At the r²SCAN+rVV10 level, Cs4Hg2ZnBi2 (C2/m, monoclinic) shows an electron occupation of the 5p subshell per cesium atom of 6.0, a centroid of the occupied Cs 5p PDOS (E_VBM = 0) of -9.63 eV, an electron occupation of the 5d subshell per mercury atom of 10, a centroid of the occupied Hg 5d PDOS (E_VBM = 0) of -6.91 eV, an electron occupation of the 3d subshell per zinc atom of 10 and a centroid of the occupied Zn 3d PDOS (E_VBM = 0) of -7.18 eV.
At the DFT-r2SCAN level, RuIrGe2 (Pmc2_1, orthorhombic) shows an electron occupation of the 4d subshell per ruthenium atom of 7.5, a mean energy of the filled ruthenium 4d states measured from the Fermi level of -2.43 eV, an electron occupation of the 5d subshell per iridium atom of 8.0, a mean energy of the filled iridium 5d states measured from the Fermi level of -3.30 eV, an electron occupation of the 4s subshell per germanium atom of 1.3 and a mean energy of the filled germanium 4s states measured from the Fermi level of -9.39 eV.
At the DFT-r2SCAN level, Rb2Al2SnSi (P4mm) shows an electron occupation of the 5p subshell per tin atom of 3.2, a mean energy of the filled tin 5p states measured from the Fermi level of -2.12 eV, an electron occupation of the 3p subshell per silicon atom of 3.3 and a mean energy of the filled silicon 3p states measured from the Fermi level of -2.28 eV.
At the r²SCAN+U level, ZnVF6 (P-1, triclinic) shows an electron occupation of the 3d subshell per zinc atom of 9.9, a centroid of the occupied Zn 3d PDOS (E_VBM = 0) of -4.27 eV, an electron occupation of the 3d subshell per vanadium atom of 2.7, a centroid of the occupied V 3d PDOS (E_VBM = 0) of -4.06 eV, an electron occupation of the 2p subshell per fluorine atom of 5.6 and a centroid of the occupied F 2p PDOS (E_VBM = 0) of -4.19 eV.